Calculations on an In atom (neighbours O at 2.09, 2.09, 2.13 and 2.13 Å; nearest metal Zn at 3.16 Å; 1.95 Å from the defect) at an O vacancy (charge +1; the missing O was bonded to 2 In and 1 Ga; nearest metals Ga at 1.7 Å, In at 2.0 Å, In at 2.3 Å, Ga at 3.3 Å and Zn at 3.8 Å) in low-density amorphous structure of InGaZnO4 at 4.75 grams per cubic centimetre with HSE06 on r2SCAN geometries (remark: not checked against measurements; a learned potential made the glass; this method's Ga and In couplings were 30 to 70% too small in two measured radicals; the isotropic part lacks core polarization; this form is never the stable one in HSE06) yield a ¹¹⁵In Fermi contact hyperfine coupling of 1183 MHz, a smallest-magnitude eigenvalue of the In-115 hyperfine matrix of 1134 MHz, a ¹¹⁵In HFCC (intermediate-magnitude principal component) of 1141 MHz and a largest-magnitude eigenvalue of the In-115 hyperfine matrix of 1273 MHz.
With RPBE, we obtain for the Σ19 (116)[1-10] symmetric tilt grain boundary in CsCl-type NiAl (remark: not checked against measurements) a work of separation into two free surfaces of 3.14 J/m^2.
Calculations on an interstitial N2 molecule in a-InGaO with In:Ga = 1:2 (at a void-edge site hosting molecular N2 at q = 0, neither N coordinated to a metal, EF = EC, N2 gas reference) with DD-PBE0 (remark: a learned potential made the glass; not checked against measurements; without dispersion; one site in one model; includes a lasting rearrangement of the glass) yield an energy required to form the defect in charge state 0 of 1.92 eV.
With r²SCAN, we obtain for a Si dangling bond (backed by three Si, a model of the Pb1 centre) with Sb in place of the Si near the interface of SiO2/Si(001) (in the silicon, 0.7 Å away from interface 2) (remark: one site in one model; shallow levels aren't counted) a thermodynamically stable charge state across the entire band gap of Si of 0.00 e.
With rev-vdW-DF2, we obtain for the reaction Ru(C2H5)Cp(CO)2* + O* → Ru(cyclo[CCHCHCHCH])(C2H5)(CO)2* + OH* on Ru(0001) a d(C–H) at the transition state for the bond being cleaved of 1.41 Å, a TS H···O distance (bond formation) of 1.25 Å, a ν‡ (magnitude of the imaginary frequency, fixed slab) of 1347 cm⁻¹, a net Bader charge on the adsorbate in the activated complex of -1.65 e and a ZPE correction to the forward barrier of -0.19 eV.
Calculations on N(CH3)2(ads) → CH3NCH2(ads) + H(ads) on the Mo(111) surface with harmonic transition-state theory on optB88-vdW//rev-vdW-DF2 (remark: the same calculation in rev-vdW-DF2 missed its lab check on barriers) yield a lg(k_fwd/s⁻¹) at 200 °C of 6.5, a lg(k_fwd/s⁻¹) at 300 °C of 7.6, a lg(k_fwd/s⁻¹) at 400 °C of 8.3 and a log10 of the backward rate constant in site⁻¹ s⁻¹ at 300 °C and unit coverages of 4.3.
Calculations on boron-doped wurtzite AlN (4.17% of cation sites) ((0001)-oriented film at -3% epitaxial strain, biaxial, one Al46B2N48 special quasirandom structure, uniform switching through the hexagonal layered (h-BN-type) phase) with DFT-LDA (remark: the same calculation in r2SCAN+rVV10 missed its lab check; real films switch at far lower fields) yield an ideal coercive field from the steepest point of the switching energy profile, forward of 52.3 MV/cm and an ideal coercive field from the steepest point of the switching energy profile, backward of 52.3 MV/cm.
Calculations on the reaction cyclo[C(CH2CH3)CH2CH2CH2CH]* → cyclo[C(CH2CH3)CH2CH2CHCH]* + H* on Al/Co-terminated CoAl(110) with rev-vdW-DF2 yield a d(C–H) at the transition state for the bond being cleaved of 1.50 Å, a ν‡ (magnitude of the imaginary frequency, fixed slab) of 855 cm⁻¹, a net Bader charge on the adsorbate in the activated complex of -0.74 e and a ZPE correction to the forward barrier of -0.14 eV.
Calculations on an Al_Sc center in Al2Sc (Fd-3m) with RPBE + dilute-defect thermodynamics with r2SCAN vibrations (remark: not checked against measurements) yield a base-10 logarithm of the equilibrium number of defects per lattice site at 400 °C in the stoichiometric compound of -9.2, a log10 ceq (per lattice site) at 400 °C, Al-rich by 0.2 at.% of -2.7 and a log10 ceq (per lattice site) at 400 °C, Sc-rich by 0.2 at.% of -15.9.
With HISS, we obtain for a Li_Ga-Vac_N pair in hexagonal GaN (total magnetic moment 0 μB for q = +1 and 1 μB for q = 0) (remark: one charge is never the lowest (negative U); such values missed their lab check) an energy released on relaxing charge state +1 from the equilibrium geometry of charge state 0 to its own of 1.04 eV, a Huang–Rhys factor in charge state +1, starting from the geometry of charge state 0 of 43, an effective phonon energy ħΩ in charge state +1, along the +1/0 configuration coordinate of 22 meV, an energy released on relaxing charge state 0 from the equilibrium geometry of charge state +1 to its own of 1.10 eV, a Huang–Rhys factor in charge state 0, starting from the geometry of charge state +1 of 42 and an effective phonon energy ħΩ in charge state 0, along the +1/0 configuration coordinate of 24 meV.
With r²SCAN, we obtain for a Vac_Al-H_i pair in wurtzite AlN (charge -2, Cs symmetry, local vibrational mode: the 2nd highest of 3, a bend or wag of H across its bond to N) a harmonic wavenumber of 1017 cm⁻¹ and a ν̃_harm (¹⁴N → ¹⁵N at an N 1.03 Å from the defect H) of 1013 cm⁻¹.
With transition-state theory on r2SCAN+rVV10, we obtain for the reaction MoO2Cl2 → MoO2Cl* + Cl* at a full inhibitor layer of butanethiol (bound by BuSH + OH* → C4H9S* + H2O; 3.3 per nm²) on amorphous HfO2 with 6.7 OH per nm² (1.19 nm² cell, gas at 10 Pa) (remark: not checked against measurements; from a constrained structure, not a true saddle; one patch of a glass that a learned potential made; the product can fall back, so it assumes a further step that takes 1 s; with estimated vibrations) a log10 of net reaction events per site per second at 250 °C, disregarding competing reactions of -7.2, a log10 of net reaction events per site per second at 400 °C, disregarding competing reactions of -8.6 and a log10 of net reaction events per site per second at 550 °C, disregarding competing reactions of -9.5.